one H2S molecule on free-standing graphene with a six-atom hole (one ring) whose 6 rim atoms are replaced by N; r²SCAN+rVV10 (remark: the molecule can also react with the sheet); zero-point correction to the energy relative to the free gas (at the transition state for passing through) 0.053 eV
lone NH3 molecule on a substrate-free, pristine SiO2 sheet with the hexagonal bilayer structure; r²SCAN+rVV10; zero-point correction to the energy relative to the free gas (at the transition state for passing through) 0.112 eV